- amorphous 82Al2O3-10La2O3-8Y2O3 (mol%): r2SCAN (remark: a learned potential made the glass) static dielectric constant 11.2
- amorphous 54.3ZnO-21.7SnO2-8.7Al2O3-15.2WO3 (mol%): r2SCAN (remark: a learned potential made the glass) static dielectric constant 12.9